Computed values

Compound  Symmetry  Method  Result
ZnRhSnS4  Imma  r2SCAN meta-GGA  Sn 5p orbital occupancy per atom 1.9; S 3p orbital occupancy per atom 4.7; occupied S 3p band centre relative to E$_{F}$ -4.68 eV
La6CoRh  R-3  r2SCAN meta-GGA  La 5d orbital occupancy per atom 2.1; occupied La 5d band centre relative to E$_{F}$ -1.42 eV; La 4f orbital occupancy per atom 0.1; occupied La 4f band centre relative to E$_{F}$ -1.52 eV; Co 3d orbital occupancy per atom 7.9; occupied Co 3d band centre relative to E$_{F}$ -1.89 eV
Cr$_{3}$WB$_{2}$  Fmm2  r2SCAN meta-GGA  W 5d orbital occupancy per atom 4.9; occupied W 5d band centre relative to E$_{F}$ -3.47 eV; Cr 3d orbital occupancy per atom 5.1; occupied Cr 3d band centre relative to E$_{F}$ -2.40 eV; B 2p orbital occupancy per atom 2.6; occupied B 2p band centre relative to E$_{F}$ -4.45 eV
Ni$_{2}$Mg$_{4}$La  Cmmm  r2SCAN meta-GGA  La 5d orbital occupancy per atom 2.5; occupied La 5d band centre relative to E$_{F}$ -2.07 eV; La 4f orbital occupancy per atom 0.2; occupied La 4f band centre relative to E$_{F}$ -1.43 eV; Ni 3d orbital occupancy per atom 9.0; occupied Ni 3d band centre relative to E$_{F}$ -1.67 eV
TiAg$_{2}$GeO$_{5}$  Cmc2$_{1}$  r2SCAN meta-GGA  Ag 4d orbital occupancy per atom 9.9; DOS-weighted average of E − E$_{VBM}$ over occupied Ag 4d states -1.95 eV; Ti 3d orbital occupancy per atom 2.0; DOS-weighted average of E − E$_{VBM}$ over occupied Ti 3d states -3.89 eV; Ge 4s orbital occupancy per atom 0.6; DOS-weighted average of E − E$_{VBM}$ over occupied Ge 4s states -8.22 eV
ordered Na$_{0.5}$Li$_{2.5}$Sn$_{2}$  R3m  r2SCAN meta-GGA  Sn 5s orbital occupancy per atom 1.5; occupied Sn 5s band centre relative to E$_{F}$ -7.27 eV; Sn 5p orbital occupancy per atom 3.2; occupied Sn 5p band centre relative to E$_{F}$ -2.30 eV
Zn$_{2}$Pd$_{6}$As  P4$_{2}$/mnm  r2SCAN meta-GGA  As 4p orbital occupancy per atom 3.4; occupied As 4p band centre relative to E$_{F}$ -5.38 eV
SnInTlBr$_{6}$  P312  r2SCAN+rVV10  Tl 6s orbital occupancy per atom 2.0; DOS-weighted average of E − E$_{VBM}$ over occupied Tl 6s states -3.78 eV; Tl 6p orbital occupancy per atom 0.8; In 5s orbital occupancy per atom 0.9; DOS-weighted average of E − E$_{VBM}$ over occupied In 5s states -6.50 eV; In 5p orbital occupancy per atom 1.5
C7H4EuO5P  Pna21  r2SCAN+rVV10  Eu 5d orbital occupancy per atom 1.1; DOS-weighted average of E − E$_{VBM}$ over occupied Eu 5d states -3.97 eV; Eu 4f orbital occupancy per atom 6.2; DOS-weighted average of E − E$_{VBM}$ over occupied Eu 4f states -1.35 eV; H 1s orbital occupancy per atom 0.7; DOS-weighted average of E − E$_{VBM}$ over occupied H 1s states -5.35 eV
C$_{17}$H$_{13}$BF$_{2}$N$_{2}$O  P-1  r2SCAN+rVV10  O 2p orbital occupancy per atom 4.5; DOS-weighted average of E − E$_{VBM}$ over occupied O 2p states -5.12 eV; N 2p orbital occupancy per atom 3.5; DOS-weighted average of E − E$_{VBM}$ over occupied N 2p states -4.98 eV; F 2p orbital occupancy per atom 5.5; DOS-weighted average of E − E$_{VBM}$ over occupied F 2p states -5.02 eV
BiZn2VO6  P-1  r2SCAN meta-GGA  Bi 6s orbital occupancy per atom 1.7; DOS-weighted average of E − E$_{VBM}$ over occupied Bi 6s states -7.74 eV; Bi 6p orbital occupancy per atom 1.3; DOS-weighted average of E − E$_{VBM}$ over occupied Bi 6p states -3.42 eV; Zn 3d orbital occupancy per atom 9.9; DOS-weighted average of E − E$_{VBM}$ over occupied Zn 3d states -4.36 eV
IrRh$_{2}$Sc  Cmmm  r2SCAN meta-GGA  Sc 3d orbital occupancy per atom 1.9; occupied Sc 3d band centre relative to E$_{F}$ -2.89 eV; Rh 4d orbital occupancy per atom 8.3; occupied Rh 4d band centre relative to E$_{F}$ -2.84 eV; Ir 5d orbital occupancy per atom 7.9; occupied Ir 5d band centre relative to E$_{F}$ -3.14 eV
Al$_{2}$Au$_{3}$NiHf$_{2}$  P3m1  r2SCAN meta-GGA  Al 3p orbital occupancy per atom 2.6; occupied Al 3p band centre relative to E$_{F}$ -3.73 eV
La4RhAgAu2  R-3m  r2SCAN meta-GGA  La 5d orbital occupancy per atom 2.2; occupied La 5d band centre relative to E$_{F}$ -2.18 eV; La 4f orbital occupancy per atom 0.2; occupied La 4f band centre relative to E$_{F}$ -1.95 eV; Rh 4d orbital occupancy per atom 8.4; occupied Rh 4d band centre relative to E$_{F}$ -2.30 eV
AgPrAs$_{2}$  Pnma  r2SCAN meta-GGA  Pr 5d orbital occupancy per atom 2.1; Ag 4d orbital occupancy per atom 9.8; occupied Ag 4d band centre relative to E$_{F}$ -4.70 eV; As 4s orbital occupancy per atom 1.6; occupied As 4s band centre relative to E$_{F}$ -10.70 eV; As 4p orbital occupancy per atom 3.7
HfTl$_{4}$Te$_{4}$  R-3  r2SCAN+rVV10  Tl 6s orbital occupancy per atom 1.8; DOS-weighted average of E − E$_{VBM}$ over occupied Tl 6s states -5.17 eV; Tl 6p orbital occupancy per atom 1.2; Hf 5d orbital occupancy per atom 2.8; Te 5s orbital occupancy per atom 1.7; DOS-weighted average of E − E$_{VBM}$ over occupied Te 5s states -10.90 eV
Na$_{2}$CrAsO$_{7}$C  P2$_{1}$/m  r2SCAN+U  As 4p orbital occupancy per atom 1.2; DOS-weighted average of E − E$_{VBM}$ over occupied As 4p states -5.27 eV; O 2p orbital occupancy per atom 4.9; DOS-weighted average of E − E$_{VBM}$ over occupied O 2p states -3.12 eV
SnIn$_{3}$Ba$_{4}$  Pmm2  r2SCAN meta-GGA  Ba 5p orbital occupancy per atom 6.0; occupied Ba 5p band centre relative to E$_{F}$ -14.15 eV; In 5s orbital occupancy per atom 1.5; occupied In 5s band centre relative to E$_{F}$ -5.00 eV; In 5p orbital occupancy per atom 2.8; occupied In 5p band centre relative to E$_{F}$ -1.27 eV
Ga$_{5}$Cu$_{6}$Ba$_{3}$  Immm  r2SCAN meta-GGA  Ba 5p orbital occupancy per atom 5.9; occupied Ba 5p band centre relative to E$_{F}$ -13.68 eV; Cu 3d orbital occupancy per atom 9.7; occupied Cu 3d band centre relative to E$_{F}$ -3.14 eV; Ga 4s orbital occupancy per atom 1.5; occupied Ga 4s band centre relative to E$_{F}$ -5.97 eV
In$_{3}$Au$_{2}$PtY$_{2}$Gd  Amm2  r2SCAN meta-GGA  In 5p orbital occupancy per atom 2.3; occupied In 5p band centre relative to E$_{F}$ -2.66 eV
Ga$_{3}$FeY$_{2}$  P6$_{3}$/mmc  r2SCAN meta-GGA  Y 4d orbital occupancy per atom 2.2; occupied Y 4d band centre relative to E$_{F}$ -2.20 eV; Fe 3d orbital occupancy per atom 6.6; occupied Fe 3d band centre relative to E$_{F}$ -2.65 eV; Ga 4s orbital occupancy per atom 1.1; occupied Ga 4s band centre relative to E$_{F}$ -6.71 eV
Ba$_{6}$N$_{2}$Te$_{3}$  R-3c  r2SCAN+rVV10  Te 5p orbital occupancy per atom 5.3; DOS-weighted average of E − E$_{VBM}$ over occupied Te 5p states -1.79 eV
AuAg$_{2}$F$_{6}$  P2$_{1}$/c  r2SCAN meta-GGA  Ag 4d orbital occupancy per atom 9.6; occupied Ag 4d band centre relative to E$_{F}$ -2.02 eV; Au 5d orbital occupancy per atom 8.7; occupied Au 5d band centre relative to E$_{F}$ -4.23 eV; F 2p orbital occupancy per atom 5.6; occupied F 2p band centre relative to E$_{F}$ -4.25 eV
TiZrCSb  P-3m1  r2SCAN meta-GGA  Zr 4d orbital occupancy per atom 3.0; Ti 3d orbital occupancy per atom 2.9; occupied Ti 3d band centre relative to E$_{F}$ -2.36 eV; C 2p orbital occupancy per atom 3.3; occupied C 2p band centre relative to E$_{F}$ -3.42 eV; Sb 5s orbital occupancy per atom 1.6